First-principles data

LaAuGa2 (space group Cmcm) by PBEsol => mean density of states in a window of roughly ±0.4 eV centred on EF 0.351 states/eV per atom, isotropic shear modulus μ (Hill approximation) 46.33 GPa, E_VRH 118.8 GPa, polycrystalline Poisson's ratio ν (Hill average) 0.283, isotropic aggregate VP 3.967 km/s, S-wave velocity of the polycrystalline material 2.183 km/s
MgSc3Ir2 (space group P4/mmm), calcium at the magnesium position (Ca_Mg), 1 in 4 by r2SCAN => mean density of states in a window of roughly ±0.4 eV centred on EF 0.551 states/eV per atom
ScCu4P2 (space group P42/mnm), neutral scandium vacancy (V_Sc), 28-atom cell by PBEsol => mean density of states in a window of roughly ±0.4 eV centred on EF 0.269 states/eV per atom
HfNi4Al3 (space group R-3m), germanium at the aluminum position (Ge_Al) (8-fold site), 1 in 12 by LDA => mean density of states in a window of roughly ±0.4 eV centred on EF 0.549 states/eV per atom
ScCu5Ga7 (space group C2), neutral gallium vacancy (V_Ga) (next to 6 Cu, 7 Ga and 1 Sc), 26-atom cell by r2SCAN+D3(BJ)-ATM => mean density of states in a window of roughly ±0.4 eV centred on EF 0.283 states/eV per atom
Rh3NiGa2 (space group P4/mmm), lead at the gallium position (Pb_Ga), 1 in 8 by HSE06 (remark: doubtful: the cell isn't fully relaxed) => mean density of states in a window of roughly ±0.4 eV centred on EF 0.264 states/eV per atom, near-EF spin polarization -33.33 %, total spin moment ms of the cell 6.67 μB, highest spin magnetic moment among all atomic sites 1.345 μB
Y2HfPt3Si4 (space group P-4m2), neutral yttrium vacancy (V_Y), 30-atom cell by HSE06 => mean density of states in a window of roughly ±0.4 eV centred on EF 0.317 states/eV per atom
SbP (space group P-1), neutral antisite phosphorus on the antimony sublattice (P_Sb), 36-atom cell by r2SCAN+rVV10 (remark: doubtful: the cells may differ in a second way, such as a distortion that only some of them made, so their differences needn't come from the stated change) => mean density of states in a window of roughly ±0.4 eV centred on EF 0.140 states/eV per atom
Ta3W5C3N5 (space group Pm), neutral nitrogen vacancy (V_N) (site 2 of 5), 32-atom cell by HSE06 => mean density of states in a window of roughly ±0.4 eV centred on EF 0.310 states/eV per atom
Hf2TiGe2 (space group P4/mbm) by SCAN+rVV10 => mean density of states in a window of roughly ±0.4 eV centred on EF 0.737 states/eV per atom
Sc5Ge3 (space group P63/mcm), V substituting for Ge, 1 in 12 by r2SCAN => mean density of states in a window of roughly ±0.4 eV centred on EF 0.633 states/eV per atom, near-EF spin polarization -7.92 %, total spin moment ms of the cell 4.473 μB, highest spin magnetic moment among all atomic sites 2.783 μB
V3GaC2 (space group P63/mmc), tin at the gallium position (Sn_Ga), 1 in 8 by LDA => mean density of states in a window of roughly ±0.4 eV centred on EF 0.591 states/eV per atom
La6Pd9Au3Si2Sb10 (space group P1), middle pair by optB88-vdW => mean density of states in a window of roughly ±0.4 eV centred on EF 0.379 states/eV per atom
Co2Al3 (space group I4/mmm), Zn substituting for Co, 1 in 10 by HISS => mean density of states in a window of roughly ±0.4 eV centred on EF 0.100 states/eV per atom, near-EF spin polarization 56.77 %, total spin moment ms of the cell 8.002 μB, highest spin magnetic moment among all atomic sites 1.417 μB
Sc3Ru2Ni (space group P4/mmm) by HSE06 => mean density of states in a window of roughly ±0.4 eV centred on EF 0.374 states/eV per atom
Y2In5Sn (space group Pbam), neutral antisite indium on the tin sublattice (In_Sn), 32-atom cell by HISS => mean density of states in a window of roughly ±0.4 eV centred on EF 0.346 states/eV per atom
ZrNbTaAu2 (space group Cmcm) by HSE06 => mean density of states in a window of roughly ±0.4 eV centred on EF 0.551 states/eV per atom, ΔH_mix relative to Nb2TaAu2 (I4/mmm) and Zr2TaAu2 (I4/mmm) -8.915 meV per atom
Sc2HfPt9 (space group P4/mmm), neutral platinum vacancy (V_Pt) (site 4 of 4), 24-atom cell by r2SCAN => mean density of states in a window of roughly ±0.4 eV centred on EF 0.488 states/eV per atom
TaWS4 (space group R3m) by HSE12s => mean density of states in a window of roughly ±0.4 eV centred on EF 0.299 states/eV per atom
WAlO4 (space group Cmmm), lutetium at the tungsten position (Lu_W), 1 in 4 by r2SCAN (remark: doubtful: the average over energy may be far from the value at the Fermi level itself, and can even change the other way) => mean density of states in a window of roughly ±0.4 eV centred on EF 0.124 states/eV per atom
HfRhPdSn (space group F-43m) by r2SCAN => mean density of states in a window of roughly ±0.4 eV centred on EF 0.540 states/eV per atom
Sr6IrRh (space group Amm2) by r2SCAN => mean density of states in a window of roughly ±0.4 eV centred on EF 0.576 states/eV per atom
Co2Al5 (space group P63/mmc), tin at the aluminum position (Sn_Al) (next to 10 Al and 3 Co), 1 in 20 by vdW-DF => mean density of states in a window of roughly ±0.4 eV centred on EF 0.291 states/eV per atom
Co2Pt3Ni4 (space group C2/m), Mn substituting for Pt (next to 3 Co, 7 Ni and 2 Pt), 1 in 12 by r2SCAN => mean density of states in a window of roughly ±0.4 eV centred on EF 0.857 states/eV per atom, near-EF spin polarization -66.52 %, total spin moment ms of the cell 36.25 μB, highest spin magnetic moment among all atomic sites 3.742 μB